1. CrS (P4₂/mmc): GGA-PBE theoretical E_gap 1.0 eV
2. FeSe₂ (Pa-3): HSE theoretical E_gap 1.6 eV [observed: FeSe2 (orthorhombic, Pnnm): band gap 1.0 eV]
3. CsNa₂AuO₂ (Pnnm): HSE theoretical E_gap 3.2 eV
4. PCl₃ (Pnma): DD-r2SCANH theoretical E_gap 6.6 eV
5. LuGeSbO₆ (P312): HSE theoretical E_gap 5.4 eV
6. LuYCl₆ (R3): DD-r2SCANH with spin-orbit coupling theoretical E_gap 8.0 eV
7. ilmenite-type LiTaO₃ (R-3): HSE theoretical E_gap 6.1 eV [observed: LiTaO3 (R3c): band gap 4.7 eV]
8. LaNi₂Si₂ (I4/mmm): GGA-PBE theoretical E_gap 0.0 eV